According to DFT (r2SCAN), an O atom (bonded to 2 In, 1 Ga and 1 Zn; 3.29 Å from the defect) at interstitial H (charge -1; as a hydroxyl; nearest metals Zn at 2.5 Å, In at 2.7 Å, Ga at 2.9 Å, In at 3.0 Å and In at 3.0 Å) in non-crystalline InGaZnO$_{4}$ formed by cooling at 270 kelvin per picosecond (remark: not checked against measurements; a learned potential made the glass; it may ionize in a larger cell; metals trap two of the electrons, and in HSE06 such forms are almost never as stable as charge +1; without the cell's charged background, about 0.2 eV higher per unit of positive charge; with the core hole its sign may differ) has an initial-state O 1s core-level shift (CLS) from the mean O binding energy in the defect-free film of 0.76 eV and an initial-state O 1s core-level shift (CLS) from the same atom's binding energy in the pristine structure of -0.01 eV.